PBEsol run on Hf2ZrW3N6 (hafnium zirconium tungsten nitride) (P3, trigonal) finished: cell volume per atom = 11.3 Å³/atom
PBE run on ordered In0.8Al0.2As (Cm, monoclinic) finished: cell volume per atom = 28.4 Å³/atom